{"compound": "TbCu4Au", "space_group": "F-43m", "system": "(110) surface, ending in 2 Cu over TbCu2Au", "method": "r²SCAN", "work function [eV]": 4.30}
{"compound": "(100)-oriented perovskite CaMoO3 surface", "system": "top layer 2 O, then Ca", "method": "r²SCAN", "surface energy [J/m²]": 1.44}
{"compound": "chalcopyrite cadmium silicon arsenide", "system": "Co(Cd) center", "method": "r2SCAN with HSE06 band edges", "unpaired electrons (charge 0)": 3, "unpaired electrons (charge -1)": 2}
{"compound": "Sr4Ta2O9", "space_group": "P63/m, #176", "system": "Sr(i) center, defect formation energy minimized over growth conditions", "method": "r2SCAN with HSE06 band edges", "remark": "further charges may be stable", "formation energy with Fermi level at valence band top (charge +2) [eV]": -6.21, "formation energy with Fermi level at valence band top (charge +1) [eV]": -2.40, "formation energy with Fermi level at valence band top (charge 0) [eV]": 2.56}
{"compound": "tetragonal zirconia", "system": "Nb(Zr) center", "method": "r2SCAN with HSE06 band edges", "transition level above valence band (+1/0) [eV]": 4.06, "transition level above valence band (0/-1) [eV]": 4.51, "transition level below conduction band (0/-1) [eV]": 1.20}
{"compound": "strontium titanate (SrTiO3)", "space_group": "Imma, #74", "system": "Va(Ti) center, defect formation energy minimized over growth conditions", "method": "r2SCAN with HSE06 band edges", "remark": "further charges may be stable; By its imaginary polar vibration the perfect crystal would distort at 0 K, and these numbers are for the undistorted form", "formation energy with Fermi level at valence band top (charge +2) [eV]": 3.38, "formation energy with Fermi level at valence band top (charge +1) [eV]": 4.28, "formation energy with Fermi level at valence band top (charge 0) [eV]": 5.37, "formation energy with Fermi level at valence band top (charge -1) [eV]": 6.75, "formation energy with Fermi level at valence band top (charge -2) [eV]": 8.35, "formation energy with Fermi level at valence band top (charge -4) [eV]": 9.65}
{"compound": "(102)-oriented Hf2MnZn surface", "space_group": "P4/mmm, #123", "system": "top layer Hf, then MnZn", "method": "r²SCAN", "work function [eV]": 4.15}
{"compound": "(001)-oriented PdPtZn surface", "space_group": "Pm, #6", "system": "top layer Zn, then Pt and, on the other side, top layer PdPt, then Zn and Pd", "method": "r²SCAN", "mean surface energy [J/m²]": 1.41, "mean tensile surface stress averaged over directions [N/m]": 3.0}
{"compound": "α-PbO2-type germanium dioxide", "system": "N(O) center", "method": "r2SCAN with HSE06 band edges", "emission width at 300 K (hole capture at charge -1) [eV]": 0.68}
{"compound": "AlTi2O5", "space_group": "Cmcm, #63", "method": "r²SCAN", "site moments (Ti) [μB]": 0.34}
{"compound": "Ca4Bi2O", "space_group": "I4/mmm, #139", "system": "Li(Ca) center, 4c (0, 0.5, 0)", "method": "DD-RSH-CAM", "transition level above valence band (0/-1) [eV]": 0.00, "transition level below conduction band (0/-1) [eV]": 1.55}
{"compound": "YbHCl", "space_group": "P4/nmm", "system": "(001) surface, ending in Cl over Yb", "method": "r²SCAN", "surface energy [J/m²]": 0.14}
{"compound": "(001)-oriented MgMnSe2 surface", "space_group": "P-4m2, #115", "system": "top layer a half layer of Mn, then Se", "method": "r2SCAN+rVV10", "moment within spheres of topmost atoms (Mn) [μB]": 4.20}
{"compound": "olivine-type CaYGaO4", "space_group": "Pnma", "system": "(010) surface, ending in half a plane of Ca over O, from the bulk band edges", "method": "r²SCAN", "ionization potential [eV]": 5.85}
{"compound": "(110)-oriented SrMoSiO5 surface", "space_group": "C2/c, #15", "system": "top layer Sr, then O, from the bulk band edges", "method": "HSE", "ionization potential [eV]": 1.68}
{"compound": "TlMoO2(PO4)", "space_group": "Fddd, #70", "system": "(111) face, top layer O, then O and TlO, from the bulk band edges", "method": "HSE", "ionization potential [eV]": 8.35}
{"compound": "calcium-ferrite-type CaCo2O4", "system": "Cl(O) center, 4c (0.3, 0.25, 0.85)", "method": "r2SCAN with HSE06 band edges", "remark": "further charges may be stable", "transition level above valence band (+1/0) [eV]": 2.42, "transition level below conduction band (+1/0) [eV]": 1.13}
{"compound": "wurtzite ZnO", "space_group": "P63mc", "system": "N on O's site next to Sn on Zn's site", "method": "HSE", "binding energy (positive if they attract) (N_O(-1) + Sn_Zn(+2) → N_O–Sn_Zn(+1)) [eV]": 1.93}
{"compound": "(010)-oriented TiW surface", "space_group": "Pmmn, #59", "system": "top layer TiW, then TiW", "method": "r²SCAN", "work function [eV]": 4.60}
{"compound": "(11-2)-oriented MgCr3O9 surface", "space_group": "Cc, #9", "system": "top layer a half layer of O, then MgO and CrO, from the bulk band edges", "method": "r2SCAN+U", "electron affinity [eV]": 5.40}
{"compound": "Lu4Hf3O12", "space_group": "P-1, #2", "system": "neutral Va(Hf) center, Hf-rich chemical potentials, position 2i, (x, y, z) = (0.15, 0.6, 0.33)", "method": "r²SCAN", "formation energy [eV]": 16.14}
{"compound": "sapphire (alumina)", "system": "Hf(Al)–La(Al) pair", "method": "HSE", "binding energy (positive if they attract) (Fermi level at mid-gap) [eV]": 0.41, "binding energy (positive if they attract) (between neutral defects) [eV]": 0.56}
{"compound": "(10-1)-oriented FeMo2S4 surface", "space_group": "C2/c, #15", "system": "top layer 2 S, then S", "method": "r²SCAN", "outer atoms move out from slab middle (S) [Å]": 0.01}
{"compound": "Bi3GaS6", "space_group": "Cmc21, #36", "system": "S(i) center, defect formation energy minimized over growth conditions", "method": "r2SCAN+rVV10 with HSE06 band edges", "remark": "further charges may be stable", "formation energy with Fermi level at valence band top (charge +4) [eV]": -2.80, "formation energy with Fermi level at valence band top (charge +3) [eV]": -1.94, "formation energy with Fermi level at valence band top (charge +2) [eV]": -1.27, "formation energy with Fermi level at valence band top (charge +1) [eV]": 0.34, "formation energy with Fermi level at valence band top (charge 0) [eV]": 0.92, "formation energy with Fermi level at valence band top (charge -1) [eV]": 3.20}
{"compound": "CaCrO4", "space_group": "I41/amd", "system": "Ca vacancy", "method": "r2SCAN with HSE06 band edges", "transition level above valence band (-1/-2) [eV]": 1.96, "transition level below conduction band (-1/-2) [eV]": 1.73}
{"compound": "LaY3O6", "space_group": "C2, #5", "system": "Mg(La) center, on the 2a site, fractional coordinates 0, 0, 0", "method": "DD-RSH-CAM", "remark": "further charges may be stable", "transition level above valence band (+1/-1) [eV]": 2.10, "transition level below conduction band (+1/-1) [eV]": 4.45}
{"compound": "Sr2Mn3As2O2", "space_group": "I4/mmm, #139", "method": "r²SCAN", "volume [Å³ per atom]": 17.7}
{"compound": "copper(II) thiocyanate (Cu(SCN)2)", "space_group": "P-1, #2", "system": "(001) face, top layer S, then C", "method": "r2SCAN+rVV10", "tensile surface stress averaged over directions [N/m]": 0.0}
{"compound": "LaYAsS", "space_group": "R3m, #160", "system": "S vacancy diffusion, path: the easiest", "method": "r2SCAN+rVV10 on a learned potential's paths", "migration barrier [eV]": 3.07}
{"compound": "BaY2Si2O7F2", "space_group": "P-1", "system": "(010) surface, ending in F over O", "method": "r²SCAN", "outer atoms move out from slab middle (F) [Å]": -0.11}
{"compound": "(010)-oriented double perovskite Ca2CrSbO6 surface", "system": "top layer 2 O, then Ca", "method": "r2SCAN+U", "moment within spheres of topmost atoms (Cr) [μB]": 2.21}
{"compound": "K4ZnAs2", "space_group": "R-3m, #166", "system": "As(i) center", "method": "r2SCAN+rVV10 with HSE06 band edges", "remark": "further charges may be stable", "unpaired electrons (charge 0)": 1}